Computed values

At the PET-OMat-S (machine-learned potential) level, Ti<sub>4</sub>Pd<sub>4</sub>Zn(001) [I4/mmm] (5.7 Å thin film) shows a surface energy of 1.67 J/m².
At the HSE03 level, Ga<sub>2</sub>AlN<sub>2</sub>As(100) [Imm2] (3.4 Å thin film) (remark: doubtful: this k-mesh is coarse for a metal) shows an ionization potential of 4.24 eV.
According to HSE06, neutral antisite Sb on the As sublattice (SbAs) (next to 3 Al and 1 In) in ordered In<sub>0.25</sub>Al<sub>0.75</sub>As<sub>0.75</sub>Sb<sub>0.25</sub> [Pm] (supercell of 32 atoms) has a theoretical maximum gap around the Fermi energy of 1.367 eV and a theoretical HOMO-LUMO energy gap ΔE<sub>HL</sub> of 1.367 eV.
According to WC, S substituting for O (site 3 of 3) in Lu2Ge2O7 [C2/m] (1 in 21) (remark: doubtful: it includes the strain energy of another functional's geometry) has an energy of substitution of 2.85 eV.
According to PBEsol, ordered CaAl<sub>0.5</sub>Ga<sub>0.5</sub>AsO [Cm] has a m<sub>e</sub>* of 0.29 mₑ.
According to HSE06, a Ta substitutional on Zn (TaZn) in chalcopyrite ZnGeAs<sub>2</sub> (1 out of 8) (remark: doubtful: it includes the strain energy of another functional's geometry) has an energy of substitution of 2.65 eV.
At the r2SCAN level, SrInAlTe<sub>4</sub>(100) [P4/nbm] (4.1 Å thin film) shows a surface energy of 0.22 J/m².
According to PBEsol, CoNiCu<sub>4</sub> [P3m1] has an E<sub>f</sub> of 0.03 eV per atom.